DFT results

amorphous InGaZnO4 (cooled at 3 K/ps), O atom (bonded to 2 In, 1 Ga and 1 Zn; 2.51 Å from the defect) at interstitial H (charge -1; as a hydroxyl; nearest metals Zn at 2.3 Å, Ga at 2.3 Å, In at 2.5 Å, Ga at 2.8 Å and In at 2.8 Å) | r2SCAN (remark: not checked against measurements; a learned potential made the glass; it may ionize in a larger cell; metals trap two of the electrons, and in HSE06 such forms are almost never as stable as charge +1; without the cell's charged background, about 0.2 eV higher per unit of positive charge; with the core hole its sign may differ) | initial-state O 1s binding-energy shift (relative to its element's mean in the defect-free film): 0.05 eV | initial-state O 1s binding-energy shift (relative to the same atom without the defect): -0.13 eV